According to HSE06, O-site Cl in amorphous In-Ga mixed oxide ([In]:[Ga] = 3:1) (O site with Ga–O = 1.97 Å and In–O = 2.12, 2.19, 2.32 Å before defect formation, EF = E_CBM, chemical potentials from ½Cl2 and ½O2) (remark: a learned potential made the glass; not checked against measurements; one site in one model; includes a lasting rearrangement of the glass) has a defect formation energy, q = -1 of 3.47 eV. According to HISS, O-site Cl in amorphous Ga-Zn mixed oxide ([Ga]:[Zn] = 1:1) (Fermi level at the conduction band edge, reference states ½Cl2 and ½O2, oxygen site with original nearest neighbors Ga (1.79 Å) and Zn (1.90, 1.95 Å)) (remark: a learned potential made the glass; not checked against measurements; one site in one model; the ion has left its site, so it's more like an interstitial near a neutral vacancy) has a defect formation energy, q = -1 of 1.57 eV. At the optB88-vdW//rev-vdW-DF2 level, Mo(CH3C(O)CHC(CH2)O)(acac) adsorbed on Mo(321) (acac: acetylacetonate) (remark: the same calculation in rev-vdW-DF2 missed its lab check) shows a formation energy taking Mo(s), CH4(g), H2O(g) and H2(g) as the reference states of 4.90 eV. According to optB88-vdW//rev-vdW-DF2, CCHCH2CCCH2CH2CO adsorbed on Ir(211) (remark: the same calculation in rev-vdW-DF2 missed its lab check) has a formation energy (gas-phase references: CH4, H2O, H2) of 6.59 eV. At the HISS level, O_i in a-In-Ga-Zn-O (In:Ga:Zn = 1:3:6) (peroxide configuration when the defect charge is 0, one O coordinated to Zn at 1.96 and 1.98 Å, the other to Zn at 2.01 and 2.07 Å, Fermi energy at the conduction band edge, relative to ½O2) (remark: a learned potential made the glass; not checked against measurements, and a related check on crystals missed; one site in one model; includes a lasting rearrangement of the glass) shows a defect formation energy, q = 0 of 0.76 eV. At the HSE06 level, O-vacancy defect near the interface of an amorphous SiO2 film on amorphous InGaZnO4 (layer: amorphous SiO2, distance from interface 2: 4.3 Å, bonded atoms: 2 Si, Fermi level: VBM of a-InGaZnO4, reference: O2 molecules) (remark: one site in one model; not converged with the cell's size; not checked against measurements) shows a formation energy (q = +1) of 4.11 eV. At the r²SCAN level, interstitial Cl in amorphous In-Ga-Zn oxide (In:Ga:Zn = 1:4:1) (at a site where it rests at charge -1 as a chloride ion, with Cl bonded to Zn at 2.33 Å, In at 2.71 Å, Fermi level at the conduction band minimum, against ½Cl2) (remark: a learned potential made the glass; not checked against measurements; one site in one model) shows a defect formation energy, q = -1 of -1.27 eV. At the r²SCAN level, O-vacancy defect near the interface of an amorphous Al2O3 film on amorphous In3GaZn2O8 (z = 2.0 Å into a-Al2O3 (z = 0 at interface 1), bonding neighbors: 2 Al, 1 In, EF = 0 at the a-In3GaZn2O8 VBM, O2 molecules as chemical potential reference) (remark: one site in one model; includes a wider rearrangement of the stack; not converged with the cell's size; not checked against measurements) shows a formation energy (q = +1) of 3.39 eV and a formation energy (q = 0) of 4.77 eV. According to RPBE//rev-vdW-DF2, SiF(CH3)2 on the (0001) surface of ruthenium (remark: the same calculation in rev-vdW-DF2 missed its lab check) has a ΔEf [CH4(g)/SiH4(g)/HF(g)/H2(g) reference] of -0.68 eV. At the RPBE//rev-vdW-DF2 level, RhCl(PF3) on Rh(111) with 4.0 preadsorbed CO per nm² (surface cell area 1.01 nm²) (remark: the same calculation in rev-vdW-DF2 missed its lab check on clean surfaces) shows a reaction energy of formation from solid rhodium and the gases HCl, HF, PH3 and H2 of -1.42 eV and an adsorption energy penalty vs. the clean surface (positive = weaker binding) of 0.42 eV. At the PBEsol level, an isolated surface vacancy on fcc-Al(111) (unreconstructed surface) (remark: not checked against measurements) shows an E_f (relative to bulk) of 0.64 eV. According to HSE06, O_i in a-In-Ga-Zn-O (In:Ga:Zn = 1:2:1) (at a site where it rests at charge 0 as a peroxide ion, with O bonded to Ga at 1.89 Å, Zn at 2.09 Å, and O bonded to Zn at 2.03 Å, In at 2.16 Å, Fermi level at the conduction band minimum, against ½O2) (remark: a learned potential made the glass; not checked against measurements, and a related check on crystals missed; a single hole may be bound too weakly; one site in one model; a lower form of another sort isn't counted) has a defect formation energy, q = -1 of 0.56 eV. According to r²SCAN, O_i in a-In-Ga-Zn-O (In:Ga:Zn = 5:1:6) (at a site where it rests at charge 0 as a peroxide ion, with O bonded to In at 2.17 Å, Zn at 2.21 Å, In at 2.55 Å, and O bonded to In at 2.13 Å, In at 2.38 Å, In at 2.41 Å, Fermi level at the conduction band minimum, against ½O2) (remark: a learned potential made the glass; not checked against measurements, and a related check on crystals missed; one site in one model) has a defect formation energy, q = 0 of 0.30 eV. At the HISS level, a-InGaZnO (In:Ga:Zn = 10:1:1) with one O atom replaced by N (O site, pre-defect bonds to In of 2.01/2.12/2.14 Å, EF = EC, vs. ½N2 and ½O2) (remark: a learned potential made the glass; not checked against measurements, and a related check on crystals missed; a single hole may be bound too weakly; one site in one model) shows a defect formation energy, q = 0 of 4.82 eV. At the HSE06 (relaxed in HSE06) level, a water interstitial (H2O or 2 OH) in amorphous In-Ga-Zn oxide of atomic ratio In:Ga:Zn = 2:1:1 (at a site beside a void where it rests at charge 0 as two hydroxyls, with O bonded to Zn at 1.97 Å, Zn at 2.04 Å, Ga at 2.08 Å, and O bonded to Zn at 2.01 Å, In at 2.23 Å, In at 2.35 Å, Fermi level at the conduction band minimum, against water vapour) (remark: a learned potential made the glass; not checked against measurements, and a related check on crystals missed; without dispersion; one site in one model; includes a lasting rearrangement of the glass) shows a defect formation energy, q = 0 of -0.71 eV. According to optB88-vdW//rev-vdW-DF2, Ta(C2H4)Cl4 adsorbed on the Al-terminated Al3Ta(110) surface (remark: the same calculation in rev-vdW-DF2 missed its lab check) has a formation energy taking Ta(s), CH4(g), HCl(g) and H2(g) as the reference states of -3.80 eV. According to rev-vdW-DF2, SiCl adsorbed on Co/Si-terminated CoSi(100) (remark: this method missed its lab check) has a formation energy (gas-phase references: SiH4, HCl, H2) of -1.51 eV. At the HISS level, interstitial O in amorphous In-Ga-Zn oxide (In:Ga:Zn = 3:2:1) (at a site where it rests at charge 0 as a peroxide ion, with O bonded to Ga at 1.86 Å, In at 2.18 Å, and O bonded to Ga at 2.16 Å, In at 2.17 Å, Fermi level at the conduction band minimum, against ½O2) (remark: a learned potential made the glass; not checked against measurements, and a related check on crystals missed; one site in one model) shows a defect formation energy, q = 0 of 0.46 eV and a defect formation energy, q = -2 of -1.58 eV. At the HSE06 (relaxed in HSE06) level, amorphous InGaZnO4 (quenching rate = 3 K/ps) with one O atom replaced by F (O site, original bond lengths Ga–O 1.90 Å, Zn–O 1.92 and 2.01 Å, In–O 2.30 Å, EF at the CBM, referenced to ½F2 and ½O2) (remark: a learned potential made the glass; not checked against measurements; one site in one model) shows a defect formation energy, q = +1 of -0.48 eV. According to optB88-vdW//rev-vdW-DF2, CH3CH2CH adsorbed on Si-terminated C54-TiSi2(111) (remark: the same calculation in rev-vdW-DF2 missed its lab check) has a ΔEf [CH4(g)/H2(g) reference] of 2.02 eV. According to HSE06, nitrogen substituting for oxygen in amorphous In2O3 (oxygen position formerly bound to four indium atoms at 2.06, 2.13, 2.21 and 2.44 Å, Fermi level at the bottom of the conduction band, relative to half a molecule each of N2 and O2) (remark: a learned potential made the glass; not checked against measurements, and a related check on crystals missed; one site in one model) has a defect formation energy, q = +1 of 4.93 eV and a defect formation energy, q = -1 of 4.25 eV. According to optB88-vdW//rev-vdW-DF2, CH3N(C)CH2CNCH3 on the (111) surface of nickel (remark: the same calculation in rev-vdW-DF2 missed its lab check) has a formation energy (gas-phase references: CH4, NH3, H2) of 4.95 eV. According to optB88-vdW//rev-vdW-DF2, adsorbed SiH2Cl on Sc–Si-terminated ScSi(010) (lattice constants ordered c < a < b) (remark: the same calculation in rev-vdW-DF2 missed its lab check; some starts fell apart, so it may be short-lived) has a formation energy (gas-phase references: SiH4, HCl, H2) of -2.25 eV. According to rev-vdW-DF2, SiI2OH adsorbed on Si-terminated hexagonal MoSi2(10-11) (remark: this method missed its lab check) has a ΔEf [H2O(g)/SiH4(g)/HI(g)/H2(g) reference] of -3.62 eV.